DFT results

With rSCAN, we obtain for In2S [Fmm2] a DOS within ~0.2 eV of E$_F$ of 0.227 states/eV per atom and a ⟨v$_F$⟩ of 6.892 10⁵ m/s. Calculations on tetragonal TiTa$_2$Ge$_2$ [P4/mbm] (+4.5% [001]/[100] shear strain) with DFT-PBEsol yield a DOS within ~0.2 eV of E$_F$ of 0.344 states/eV per atom, a strain energy of 13.74 meV per atom and a σ$_{shear}$ of 6.105 GPa. Calculations on tetragonal Al$_3$Mo$_2$Cu [P4/mmm] ((001) in-plane biaxial strain of -2%) with r²SCAN+D3(BJ)-ATM yield a DOS within ~0.2 eV of E$_F$ of 0.519 states/eV per atom and a mean in-plane stress σ$_∥$ (positive = tensile) of -5.193 GPa. With DFT-r2SCAN, we obtain for NiAs-type ScTe (ε_[11-20] = -0.8%, uniaxial) a DOS within ~0.2 eV of E$_F$ of 0.771 states/eV per atom, a strain energy of 0.253 meV per atom and a uniaxial stress σ (positive in tension) of -0.535 GPa. Calculations on C49 ZrSi$_2$ with HSE12s+SOC yield a DOS within ~0.2 eV of E$_F$ of 0.235 states/eV per atom. Calculations on rhombohedral Nb$_6$Re [R-3] with TM yield a DOS within ~0.2 eV of E$_F$ of 0.986 states/eV per atom. Calculations on cubic Nb$_7$Ni [Im-3m] with DFT-PBEsol yield a DOS within ~0.2 eV of E$_F$ of 0.947 states/eV per atom, a Voigt–Reuss–Hill shear modulus of 63.52 GPa, a Young's modulus (Voigt–Reuss–Hill average) of 171.1 GPa, an elastic tensor component C$_{11}$ of 297.4 GPa, an elastic tensor component C$_{12}$ of 131.3 GPa and an elastic tensor component C$_{44}$ of 53.05 GPa. Calculations on rhombohedral CaHgAl$_4$Ge$_2$ [R-3m] with BEEF-vdW yield a DOS within ~0.2 eV of E$_F$ of 0.211 states/eV per atom. With DFT-PBEsol, we obtain for rhombohedral Hf$_2$InN [R-3m] (ε_[11-20] = -1%, uniaxial) a DOS within ~0.2 eV of E$_F$ of 0.350 states/eV per atom, a strain energy of 1.253 meV per atom and a uniaxial stress σ (positive in tension) of -2.498 GPa. Calculations on trigonal Ti$_3$MoAl$_2$ [P-3m1] with HSEsol (remark: doubtful: the average over energy may be far from the value at the Fermi level itself, and can even change the other way) yield a DOS within ~0.2 eV of E$_F$ of 0.218 states/eV per atom. With DFT-PBEsol, we obtain for orthorhombic HfZr$_3$CN$_2$ [Imm2] a DOS within ~0.2 eV of E$_F$ of 0.595 states/eV per atom. With r²SCAN+rVV10, we obtain for cubic Mo$_3$Zn [Pm-3n] a DOS within ~0.2 eV of E$_F$ of 0.609 states/eV per atom. Calculations on monoclinic OsRuFe$_2$P$_4$ [Pm] with LAK yield a DOS within ~0.2 eV of E$_F$ of 0.269 states/eV per atom, a spin polarisation near the Fermi level of 0.89 % and a largest on-site spin moment of 0.703 μB. With mTASK, we obtain for Pt4Pd5 [I4/mmm] (at 2 GPa) a DOS within ~0.2 eV of E$_F$ of 1.266 states/eV per atom. With rev-vdW-DF2+SOC, we obtain for Cr [P63/mmc] a DOS within ~0.2 eV of E$_F$ of 1.567 states/eV per atom. Calculations on orthorhombic IrRu$_5$ [Cmmm] with DFT (LDA) yield a DOS within ~0.2 eV of E$_F$ of 1.002 states/eV per atom.